Calculations on an N atom (bonded to C and W, and to 2 Ru of the surface) of intact adsorbed W(NtBu)2(NMe2)2 on bare Ru(0001) (coverage 0.63 per nm²) with r²SCAN ΔSCF on r²SCAN+rVV10 geometries (remark: its lab check passed, but had no case like this; partly dissociated, with a bond stretched by over 18%; at best metastable, as a reacted form is lower) yield a N 1s BE (vs. EF, one-point calibration to experiment) of 397.06 eV. Calculations on the aqueous reaction NH2OH + GeH(OH)2(GeH3) → GeH(OH)2(ONH2) + GeH4 (undissociated molecules at 1 mol/L in pure water, no explicit solvent) with DLPNO-CCSD(T)/CBS//B3LYP-D4 plus ωB97M-V/SMD solvation (remark: checked against only a few measurements) yield a ΔG at 25 °C of -8.1 kJ mol⁻¹. Calculations on a Cl atom (in ClF2; bonded to 2 F, and to O of the surface) of reacted ClF3 (split into ClF2 (on O) and F (on Ti)) on bare TiO2 anatase (101) surface (surface coverage 0.86 nm⁻²) with PBEsol ΔSCF on r²SCAN+rVV10 geometries (remark: not checked against measurements; other products may be lower; less sure, as electrons probably drifted into a level that the hole pulls down) yield a Cl 2p3/2 binding energy shift relative to Cl bonded to 3 F in gas-phase ClF3 of -3.23 eV. With HSE06, we obtain for a complex of a Si vacancy and Si-site B in 3C-SiC (space group F-43m) (3C polytype, charge -1, spin 1, about Cs symmetry, nucleus: C with 3 Si at 1.84 Å, with the most spin) (remark: the ground state is unsure; may be spin-contaminated) a smallest-magnitude principal component of the carbon-13 HFC tensor of 26.8 MHz, a principal ¹³C hyperfine coupling constant of intermediate magnitude of 27.4 MHz, a largest-magnitude principal value of the ¹³C hyperfine tensor of 116 MHz and a core spin-polarisation contribution to the ¹³C Fermi contact term of -34.0 MHz. With r²SCAN-D4/SMD//B3LYP-D4, we obtain for the aqueous oxidation of the Si-H bond of an edge Si(OH)-H group on an H-capped ten-atom silicon cage modelling the Si(100) face, by H2O2 with NH3 (stepwise oxidation by 1 molar preassociated etchant with 3 added explicit waters) (remark: this method missed its lab check; the change with temperature is unreliable) a log10(k_Eyring/s⁻¹) per bond at 80 °C with 1 mol/L pre-associated etchant of 5.5. With harmonic transition-state theory on rev-vdW-DF2, we obtain for the reaction hfac* → CF3C(O)CC(CF3)O* + H* on Al/Cu-terminated θ-CuAl2(101) (hfac: hexafluoroacetylacetonate) (remark: this method missed its lab check on barriers; the surface itself rearranges) a log10 k_fwd (s⁻¹) at 200 °C of -1.8, a log10 k_fwd (s⁻¹) at 300 °C of 0.8, a log10 k_fwd (s⁻¹) at 400 °C of 2.7 and a 300 °C reverse rate constant per site at unit coverages, log10(k/s⁻¹) of 3.0. With HSE06, we obtain for a complex of Ga-site Fe and Ga-site Be in GaN (gallium nitride) (charge -1, spin 5/2, about C1 symmetry, nucleus: Fe with 4 N at 1.95 to 1.99 Å, part of the defect and with the most spin) (remark: transition-metal guests' couplings missed their lab check; the orbital term is left out, and may be large) a smallest-magnitude eigenvalue of the iron-57 hyperfine A-tensor of -14.9 MHz, a ⁵⁷Fe hyperfine principal value of intermediate magnitude of -15.1 MHz, a principal ⁵⁷Fe hyperfine coupling constant of largest magnitude of -15.1 MHz and a core-polarization contribution to the ⁵⁷Fe isotropic hyperfine coupling constant of -27.3 MHz. Calculations on the reaction Y(acac)* + 2 F* → YF2(acac)(g) at the added Y atom (originally bonded to 6 F) on YF3(010) with an extra YF3 formula unit (A = 1.66 nm² per surface cell) with RPBE//r²SCAN+rVV10 (remark: not checked against measurements) yield an energy required for desorption of the etch product of 1.27 eV. With HISS + transition-state theory with a kT/h prefactor, we obtain for a Ge dangling bond (backed by two Ge and one Si) near the interface of SiO2 on relaxed Si0.25Ge0.75(001) (0.5 Å into the Si0.25Ge0.75 from interface 2, total charge 0, reaction: Ge-H → bare Ge + H in a nearby bond) (remark: one path at one site in one model; more than one step, with one saddle converged; the same calculation in HSE06 missed its lab check) an order of magnitude, log10(k/s⁻¹), of the forward rate with zero-point vibrational energy correction at 125 °C of -16.5 and an order of magnitude, log10(k/s⁻¹), of the forward rate with zero-point vibrational energy correction at 400 °C of -4.3. With rev-vdW-DF2, we obtain for the band of the C-C stretch of CH3 bonded to C (mixed with the rock of CH3 bonded to C; the higher in wavenumber of 2 such; 3 modes per cell) at the reacting site after the step Si-H* + Hf(NEtMe)4 → Si-Hf(NEtMe)3* + HNEtMe on Si0.5Ge0.5(100)-(2×1), with one H on each dimer atom (1.2 nm² cell) (remark: one random arrangement of the alloy; the product may have lower forms) an intensity-weighted mean harmonic frequency of 1043 cm⁻¹. With r2SCAN, we obtain for an O atom (bonded to 1 Ga and 3 Zn; 3.20 Å from the defect) at an O vacancy (charge +2; the missing O was bonded to 1 In, 1 Ga and 2 Zn; nearest metals Zn at 2.1 Å, Zn at 2.3 Å, Ga at 2.3 Å, In at 2.6 Å and Ga at 2.9 Å) in amorphous In-Ga-Zn oxide (In:Ga:Zn = 1:1:4) (remark: such values missed their lab check; a learned potential made the glass) a ¹⁷O NMR quadrupolar coupling parameter C_Q of -2.75 MHz and a quadrupolar asymmetry of 0.50. With DD-PBE0 on HSE06 geometries, we obtain for a complex of an Al vacancy and Al-site Hf in θ-Al2O3 (space group C2/m) (charge 0, spin 1, on the Al site with 4 O at a mean 1.77 Å and the Al site with 4 O at a mean 1.77 Å, about Cs symmetry, nucleus: O with 3 Al at 1.76 to 1.88 Å, 2.67 Å from the atom with the most spin, mean of 2 alike) (remark: the ground state is unsure) an isotropic ¹⁷O hyperfine constant A_iso of -1.03 MHz, a uniaxial hyperfine constant b of the oxygen-17 nucleus (A∥ = a + 2b) of -1.83 MHz, an electric quadrupole interaction constant eQV_zz/h of O-17 of 2.81 MHz and an integrated spin magnetization in the atom's Voronoi volume of 0.017 electrons. With r²SCAN+rVV10//rev-vdW-DF2, we obtain for SiH3N(CH3)2* dissociation into SiH2N(CH3)2* and H* on Si-terminated TaSi2(10-12) with 7.9 preadsorbed Br atoms per nm² (lateral cell area: 1.53 nm²) (remark: the same calculation in rev-vdW-DF2 missed its lab check on clean surfaces' barriers; the surface itself rearranges; an adsorbed state may be short-lived; it may split as it lands; the layer has a lower arrangement that the search missed; the layer rearranges into a higher form than its reference, and a lower one may exist; may include a further rebuilding of the surface) a forward barrier Ea,fwd, referenced to the adsorbed reactant of 1.35 eV. Calculations on the band of the bend of OH bonded to Si (mixed with the Si-O stretch of OH bonded to Si; the lower in wavenumber of 2 such; one mode per cell) at the reacting site before the step O-H* + O-Hf(C5H5)(NMe2)2* → (O)2Hf(C5H5)(NMe2)* + HNMe2 (earlier: HfCp(NMe2)3 binds at O-H and loses NMe2 as HNMe2) on amorphous SiO2 with a surface OH density of 4.1 nm⁻² (A_cell = 1.5 nm²) with rev-vdW-DF2 (remark: not checked against measurements; one small patch, and a learned potential made the glass) yield an IR intensity per cell from the dynamic dipole normal to the surface of 11 km/mol. With RPBE on r²SCAN geometries, we obtain for Pd migration by the interstitial mechanism in NbN (space group P-6m2) (remark: not checked against measurements) a barrier to migration parallel to the (001) plane of 1.72 eV, an upper bound on the 3D migration barrier of 2.38 eV and a transition-state solution energy of Pd, highest saddle, vs. elemental bulk Pd of 12.41 eV. With r2SCAN, we obtain for a complex of Hf-site Sr and Hf-site Sn in baddeleyite-type HfO2 (charge -2, atom: Sn with 6 O at 1.95 to 2.15 Å, part of the defect) a ground-state q_Bader(Sn) of 2.54 e. With RPBE, we obtain for a single In adatom at an A step (with a square microfacet) of Hf(0001) (remark: the same calculation in r2SCAN+rVV10 missed its lab check on metal adatoms; the program warned about an electronic state; the slab's magnetism may be an artefact) an adsorption energy at the step foot, relative to the free atom (negative = bound) of -2.943 eV. With LAK ΔSCF on r²SCAN geometries, we obtain for an O atom (of a hydroxyl; neighbours Ga at 1.99 Å (which has 5 O), Zn at 2.07 Å (5 O), Zn at 2.16 Å (3 O); H at 0.973 Å; 0.97 Å from the defect) at interstitial H (charge -1; as a hydroxyl; nearest metals Zn at 2.5 Å, Ga at 2.5 Å, Zn at 2.6 Å, Ga at 2.8 Å and Ga at 3.0 Å) in a-Ga-Zn-O (cation ratio Ga:Zn = 5:1) (remark: a learned potential made the glass; metals trap two of the electrons; without the cell's charged background, about 0.2 eV higher per unit of positive charge) an O 1s binding energy relative to the average for oxygen in the defect-free film of 1.04 eV. With r²SCAN ΔSCF on r²SCAN+rVV10 geometries, we obtain for an N atom (in C2H6N; bonded to 2 C, and to Si of the surface) of reacted Zr(NMe2)4 (split into C6H18FN3Zr (with F from the slab, with no bond to the surface) and C2H6N (on Si)) on β-Si3N4 (0001) surface holding 6.0 F atoms and 6.0 NH species per nm² (surface coverage 0.67 nm⁻²) (remark: not checked against measurements; other products may be lower) a N 1s BE shift vs. N bonded to 2 C and Zr in TDMAZ vapor of 0.95 eV, an initial-state N 1s binding-energy shift vs. N bound to 2 C and Zr in Zr(NMe2)4(g) of 1.43 eV and a screening contribution to the N 1s binding-energy shift relative to N bonded to 2 C and Zr in tetrakis(dimethylamido)zirconium vapour of -0.48 eV. Calculations on an ordered monolayer of the amine C12H27N (R-NH2 → RNH2*, R = dodecyl) on unfunctionalized RuAl(110) (areal density 3.19 nm⁻², 2-molecule supercell) with r²SCAN+rVV10 on rev-vdW-DF2 geometries (remark: not checked against measurements; r2SCAN+rVV10's magnetism here may be an artefact) yield a reaction energy per molecule relative to the uncoated surface and gas-phase molecules (negative = favorable) of -2.15 eV and a substrate work function before coating of 4.82 eV. With harmonic transition-state theory on r²SCAN+rVV10//rev-vdW-DF2, we obtain for bond cleavage in CH3CH(CH3)OH* to yield CH3CH(CH3)O* and H* on Mo(110) with an acetylacetonate adlayer of 2.3 ligands nm⁻² (1.75 nm² cell, acac: acetylacetonate) (remark: the same calculation in rev-vdW-DF2 missed its lab check on clean surfaces' barriers; the layer has a lower arrangement that the search missed; any barrier to entering the layer is left out; may be too fast, as any rise to the separated fragments isn't counted) a log10 of the reactive uptake coefficient at 300 °C, excluding site blocking by the layer of 0.0. Calculations on SiBrCH3(ads) → SiCH3(ads) + Br(ads) on C54-TiSi2(131) (Si/Ti termination, a < b < c) with rev-vdW-DF2 yield a Si-Br bond length in the transition state (breaking bond) of 2.61 angstrom, a magnitude of the imaginary frequency at the transition state in the rigid-slab approximation of 40 cm⁻¹, a net adsorbate charge at the transition state from Bader analysis of -0.41 e and a ΔE_ZPE‡ for the forward reaction of 0.00 eV. With r2SCAN, we obtain for Hf on Zr's site next to a vacancy of O in monoclinic ZrO2 (space group P21/c) (charge 0, on the O site with 4 Zr at 2.15 to 2.27 Å) (remark: the vacancy's electrons may be shared out unevenly) an average Bader charge of 2 O atoms 2.1 Å from the defect center of -1.38 e, an average Bader charge of 2 O atoms 2.3 Å from the defect center of -1.31 e, a Zr QTAIM charge (single atom, 2.7 Å from the defect centre, lower-valued of 2 site types there) of 2.06 e, a Bader charge on a single Zr atom at 2.7 Å from the defect centre, the higher of 2 distinct values there of 2.42 e, a q_Bader(O) for one atom 2.9 Å from the defect center of -1.32 e and a q_Bader(O) for one atom 3.0 Å from the defect center of -1.36 e. Calculations on an In atom (bonded to 5 O at 2.02 to 2.20 Å) in amorphous In-Ga-Zn-O (In:Ga:Zn = 2:3:1) (undefected host, quenched structure no. 4) with r²SCAN with semicore states (remark: such values missed their lab check, which had only other elements; a learned potential made the glass; the sign means little, as η is near 1) yield a C_Q (e²qQ/h) of ¹¹⁵In of 192 MHz. With ωB97M-V//r²SCAN+rVV10, we obtain for the ligand transfer O* + TaF5 → O-TaF4* + F*, which hands F to a top In atom (originally bonded to 5 O) on clean bixbyite In2O3(111) (A = 1.78 nm² per surface cell) (remark: not checked against measurements; a higher saddle may lie on the way; the barrier may be largely the molecule's release from another site; the ligand ends on another atom) an activation energy from the adsorbed state of 1.23 eV, a transition-state energy relative to the separated reactants of -1.75 eV, a reverse barrier of 0.59 eV and an overall barrier (largest rise from any state to a later one) of 1.23 eV. Calculations on Zn-for-Si substitution near the interface of a-SiO2 capping a-InGaZnO4 (model 2) (layer: amorphous SiO2, distance from interface 2: 1.9 Å, bonded atoms: 4 O) with TASK (remark: one site in one model; a metastable level in HSE06; includes a wider rearrangement of the stack; involves a charge at which the stack's own anions bond to each other; the same calculation in HSE06 missed its lab check) yield a (0/-1) charge transition level above the VBM of amorphous InGaZnO4 of 0.54 eV. Calculations on the gas-phase protolysis SiH(N(CH3)2)3 + CH3SH → SiH(N(CH3)2)2(SCH3) + HN(CH3)2 with PBE0-D3(BJ)//ωB97X-D3(BJ) yield a ΔH_rxn at 298 K of -1.9 kJ mol⁻¹. With optB88-vdW//rev-vdW-DF2, we obtain for MoP(PF3)4* → MoP(PF3)3* + PF3* on the Mo/N-terminated β-Mo2N(001) surface (remark: the same calculation in rev-vdW-DF2 missed its lab check; a pose with a barely broken bond is lower; the barrier may be too low, as DFT didn't follow the whole path; an earlier saddle may be higher) a forward barrier Ea,fwd, referenced to the adsorbed reactant of 0.06 eV. With PBEsol, we obtain for polar orthorhombic (Pca21) ZrO2 with Sr on 6.25% of the cation sites and Mo on 6.25% of the cation sites (unstressed, one Zr28Sr2Mo2O64 SQS, uniform polarization inversion, SA-type oxygen displacement across the cation planes, Pbcm structure on the path) (remark: not checked against measurements) a ferroelectric switching barrier of 111.4 meV per formula unit, a ΔE(reversed − initial), same dopant site occupancy of 2.8 meV per formula unit and a Ps = ΔP/2 along the c axis of 68.5 μC/cm². Calculations on a shorted metal-ferroelectric-metal structure of Pca2_1 Hf0.5Zr0.5O2(001) with Ta-terminated TaN(111) as top and bottom electrodes (8 cation planes thick, ordered alloy, rock-salt TaN strained to fit the film, abrupt single-domain model, polarization counted from cubic fluorite, with 1/2 O removed and 1/2 F added for each outermost cation at its top interface, polarized toward the top interface, at the interface that the polarization points toward) with r²SCAN+rVV10 (remark: not checked against measurements; an electrode reconstructed) yield a d(outermost film cations–first electrode plane) of 2.58 angstrom, a Δz_buckling (first electrode layer) of 0.54 angstrom, an electrode Bader charge (half nearest the interface) of -0.05 e/nm², a mean Bader charge q_Bader of the film's outermost F of -0.81 e, a mean Bader charge q_Bader of the film's outermost O of -1.33 e and a maximum height of the film's F atoms above its outermost cation plane of 0.45 angstrom. Calculations on substitutional nitrogen (N_O) near the interface in an amorphous HfO2-on-In2O3 stack, both layers amorphous (0.6 angstroms inside the In2O3 (amorphous) from interface 1) with HSE06 (remark: one site in one model; one charge is only metastable; the glass itself may hold the carrier; includes a wider rearrangement of the stack; an unsure charge correction; this method missed its lab check) yield a (+5/+4) charge transition level above the VBM of amorphous In2O3 of 2.48 eV and a (+5/+2) charge transition level above the VBM of amorphous In2O3 of 2.25 eV. Calculations on Nb(CH3)3Cl2(ads) → Nb(CH3)2Cl2(ads) + CH3(ads) on NbSi2(10-12) (Si termination, Cl precoverage 7.8 nm⁻²) (lateral cell area: 1.53 nm²) with harmonic transition-state theory on optB88-vdW//rev-vdW-DF2 (remark: the same calculation in rev-vdW-DF2 missed its lab check on clean surfaces' barriers; the surface itself rearranges; an adsorbed state may be short-lived; the layer has a lower arrangement that the search missed; DFT didn't follow the whole path; may be too fast, as any rise to the separated fragments isn't counted) yield a log10 k_fwd (s⁻¹) at 200 °C of 4.6, a log10 k_fwd (s⁻¹) at 300 °C of 5.9 and a log10 k_fwd (s⁻¹) at 400 °C of 6.8.